Calculated properties

DFT (PBE) predicts that a (110)-oriented film of LiZnN (~10 Å thick, outermost Li replaced by In) has a mean distance to the nearest neighbour of 2.097 Å, a height between the outermost atoms of 11.11 Å and a distance from a replaced site to the nearest atom of the rest of the film of 2.489 Å.
PBEsol+D3(BJ) gives a neutral missing P atom (V_P) (next to 4 Al) in BAl3P2As2 in P3m1, no. 156 (32-atom simulation cell) (remark: doubtful: the moment doesn't fit the electron count, so bands are partly filled on this k-mesh) a net spin moment of the cell of 0.777 μB and a largest spin moment on one atom of 0.045 μB.
DFT (PBEsol) predicts that a neutral missing Ir atom (V_Ir) in IrCoSi2 in P21, no. 4 (32-site supercell, all Δμ = 0 relative to the elemental phases) has a formation energy of 1.4 eV.
PET-OMat-S (machine-learned potential) predicts that a neutral Ge vacancy (site 5 of 11) in PbGe11 in P3m1 (48-atom cell, Ge-rich) has a formation energy of 2.4 eV.
DFT (LDA) predicts that a two-dimensional (2D) nanosheet of W2S3Se in Pmn21, no. 31 (1-layer) has a calculated band gap of 1.8 eV.
DFT (PBEsol) gives the (010) facet of BaNCSCl in P21/m, no. 11 (9.2 Å thick layer) a mean distance to the nearest neighbour of 1.953 Å, a distance between the film's outermost nuclei of 7.592 Å and a shortest distance between two atoms of 1.181 Å.
SevenNet-l3i5 (machine-learned potential) predicts that the (11-20) surface of MgZnO2 in P3m1 (9.9 Å film) has a surface energy of 1.1 J/m2.
DFT (PBE) gives AlIn5N6 in P31m a transverse speed of sound in a polycrystal of 3.121 km/s and an elastic Debye temperature of 420.8 K.
hybrid DFT (HSE06) predicts that P substituting for Si (site 3 of 3) in GeSi3 in P-6m2 (16.7% P) has a calculated gap between filled and empty levels of 0.000 eV.
PBE+U gives a neutral missing Hf atom (V_Hf) (8-fold site) in Hf3TiO8 in I-42m, no. 121 (24-atom simulation cell) a net spin moment of the cell of 4 μB and a largest spin moment on one atom of 0.375 μB.
rev-vdW-DF2 predicts that a substitutional C impurity at the N site (C_N) (site 4 of 4) in alpha-Si3N4 (1 in every 16 substituted) (remark: doubtful: it includes the strain energy of another functional's geometry) has a substitution energy of 4.0 eV.
DFT (LDA) predicts that the (11-20) facet of InAl2N3 in P3m1, no. 156 (8.1 Å thick layer) has an ionization potential of 5.4 eV.
DFT (PBE) gives neutral H in an interstitial position (H_i) in WAl12 in Im-3, no. 204 (in the aluminum-rich limit, using a cell of 26 atoms) (remark: doubtful: it includes the strain energy of another functional's geometry) a formation energy of 0.4 eV.
DFT (PBE) predicts that the (001) facet of diamond-cubic Ge (H-passivated thin film, t = 10.1 Å) has a surface energy relative to the bulk and H2 molecules of 0.567 J/m².
DFT (PBEsol) gives the (001) facet of NbW2 in I4/mmm, no. 139 (14.5 Å thick layer) a work function of 4.2 eV.
DFT (r2SCAN) gives the (010) facet of TiMoPt2Ni2 in Cm, no. 8 (8.2 Å thick layer) (remark: doubtful: it includes the strain energy of another functional's geometry) a surface energy of 2.5 J/m2.
WC predicts that the (110) facet of CsKSnCl6 in F-43m, no. 216 (3.7 Å thick layer) (remark: doubtful: it includes the strain energy of another functional's geometry) has a surface energy of 0.1 J/m2.
DFT (PBEsol) predicts that NaBiZrTiO6 in Cm, no. 8 (remark: doubtful) has an electron effective mass of 2.33 m_e.
PET-MAD-S 1.6 (machine-learned potential) gives AlInB4N6 in Cm, no. 8 a transverse speed of sound in a polycrystal of 4.638 km/s and an elastic Debye temperature of 720.0 K.
DFT (PBEsol) gives Al4AsP3 in P-43m, no. 215 a formation energy of -0.5 eV/atom.
DFT (PBE) predicts that Na2ClBr in R-3m has a calculated widest gap near the Fermi level of 4.182 eV and a calculated gap between filled and empty levels of 4.182 eV.
DFT (LDA) predicts that the (100) facet of Fe3Co in Pmma, no. 51 (4.0 Å thick layer) has a density of states within about 0.2 eV of the Fermi level of 1.099 states/eV per atom, a spin polarisation near the Fermi level of -49.17 % and a largest spin moment on one atom of 2.762 μB.
EAM (force field) predicts that Fe4Co3NiAl8 in Pm-3m, no. 221 has a volume of 13 Å³/atom.
DFT (PBE) predicts that Li4AgCuSb2 in R3m, no. 160 has a volume of 17 Å³/atom.
Measurements on Bi (phase not stated) find a mean surface energy of 0.501 J/m² (509 to 518 K). DFT (PBE) predicts that the (11-20) facet of Bi-I (9.2 Å thick layer) has a surface energy of 0.3 J/m2.
DFT (PBE) predicts that a sheet of SnGeSeTe in Pmc21 (2 layers) (remark: doubtful) has an ionization potential of 4.2 eV.
DFT (PBEsol) predicts that a substitutional Cd impurity at the Ag site (Cd_Ag) in SrAgAs in P63/mmc, no. 194 (dopant: Cd, 12.5%) has a lattice constant a of 4.520 Å, a lattice constant c of 8.257 Å, a mean distance from the doped site to its 3 nearest neighbours of 2.644 Å and a change in volume per atom of 0.873 %.
WC predicts that Zr4CN in Cmmm, no. 65 (remark: doubtful: it includes the strain energy of another functional's geometry) has a formation energy of -1.1 eV/atom.
r²SCAN+rVV10 gives a neutral missing N atom (V_N) (site 1 of 4) in HfTiN2 in P2/m, no. 10 (24-atom simulation cell) a density of states within about 0.4 eV of the Fermi level of 0.418 states/eV per atom.
DFT (LDA) gives BaPbN2C2S2Cl2 in Pm, no. 6 (remark: doubtful: it includes the strain energy of another functional's geometry) an energy of mixing from BaNCSCl and PbNCSCl in the P21/m structure of 7.515 meV/atom.
DFT (PBE) gives the (010) facet of orthorhombic NiSi in Pnma, no. 62 (8.5 Å thick layer) a density of states within about 0.2 eV of the Fermi level of 0.391 states/eV per atom.
DFT (r2SCAN) predicts that a neutral missing Ge atom (V_Ge) in Sn2GeSeTe2 in P3m1, no. 156 (24-site supercell, all Δμ = 0 relative to the elemental phases) has a formation energy of 0.1 eV.